* H_i near the interfaces of the HfO<sub>2</sub>/SiO<sub>2</sub>/Si(001) stack, 1.3 Å into the amorphous SiO2 from interface 1, the upper (001) face of Si against SiO2, bonded to 1 Si at charge +1, bonded to 1 Si at charge -1, Fermi level at the VBM of Si, against H2 molecules: HSE06 hybrid DFT (remark: one site in one model; its rebonding leaves an atom further out short of a bond; not checked against measurements) defect formation energy in charge state 0 1.20 eV
* substrate-free Hf<sub>0.5</sub>Zr<sub>0.5</sub>O<sub>2</sub> film 2 cation layers thick, cut parallel to the (001) plane of the tetragonal P42/nmc crystal, hkl relative to a 3.6 Å × 3.6 Å × 5.2 Å cell, alternating Hf and Zr cation planes, each surface covered with 2 H<sub>2</sub>O per 26 Å² cell: r2SCAN+rVV10 (remark: not checked against measurements; it may have no barrier to the lower form; sensitive to the arrangement of H; only metastable) ⟨d(H<sub>2</sub>O–cation)⟩ for H<sub>2</sub>O shared by 2 cations (lower-vacuum-level surface) 2.38 Å, average Bader charge q(H<sub>2</sub>O) at sites with 2 nearest-neighbour cations on the face of lower vacuum level 0.00 e
* amorphous In-Zn-O with In:Zn = 1:3, O atom (bonded to 4 Zn at 1.86 to 2.04 Å), non-defective cell, melt-quench realization 7: r2SCAN meta-GGA (remark: such values missed their lab check; a learned potential made the glass) NQCC C_Q for ¹⁷O 1.66 MHz, EFG asymmetry parameter η 0.59
* monoclinic ZrO2 (space group P21/c), Ca on Zr's site next to F on O's site, charge 0, spin 1/2, on the O site with 3 Zr at a mean 2.09 Å, about C1 symmetry, nucleus: Zr with 7 O at 2.05 to 2.30 Å, 4.03 Å from the atom with the most spin: r2SCAN on HSE06 geometries (remark: this charge is never the stable one) ∫(ρ↑ − ρ↓) dV over the atom's Voronoi cell 0.006 electrons
* uncoated TiN(100) substrate, ordered monolayer of the phosphonic acid C7H9O3P (R-PO(OH)2 → RPO3H* + ½ H2, R = benzyl), 4.48 molecules/nm², 2 per cell: rev-vdW-DF2 (remark: not checked against measurements) average reaction energy per adsorbate (uncoated surface and gas as reference, negative = favourable) -3.36 eV, monolayer formation energy per unit area from the uncoated surface and the gas (negative if favourable) -15.1 eV/nm², Φ<sub>bare</sub> 3.19 eV
* am-Ga<sub>2</sub>O<sub>3</sub>, Ga atom (bonded to 5 O; 2.87 Å from the defect) at an O vacancy holding one H (charge +1; as H on metal; the missing O was bonded to 3 Ga; nearest metals Ga at 1.7 Å, Ga at 1.9 Å, Ga at 2.8 Å, Ga at 2.9 Å and Ga at 3.2 Å): r2SCAN meta-GGA (remark: such values missed their lab check; a learned potential made the glass) C_Q(⁷¹Ga) -16.6 MHz, EFG asymmetry parameter η 0.49
* the aqueous equilibrium [WO2(C2HO4)(C2O4)(H2O)]⁻ + C2H2O4 ⇌ [WO(C2HO4)(C2O4)2(H2O)]⁻ + H2O, ligand, in any protonation state: oxalate: PBE0-D3(BJ)/SMD//B3LYP-D4 with 12 explicit outer waters (remark: not checked against measurements, and ωB97M-V/SMD's mean absolute error on binding constants is 2.5 log units; a species may have a lower form) logarithm of the equilibrium constant (log_10 K) at 25 °C -0.6
* MeCpH adsorbed on Si-terminated ZrSi2(021) (axes c < a < b), MeCpH: 1-methylcyclopentadiene: detailed balance with unit sticking on r2SCAN+rVV10//rev-vdW-DF2 (remark: the same calculation in rev-vdW-DF2 missed its lab check on binding energies) log10 of the thermal desorption rate constant k<sub>des</sub> in s⁻¹ at 200 °C 1.1, log10 of the thermal desorption rate constant k<sub>des</sub> in s⁻¹ at 300 °C 4.1, log10 of the thermal desorption rate constant k<sub>des</sub> in s⁻¹ at 400 °C 6.2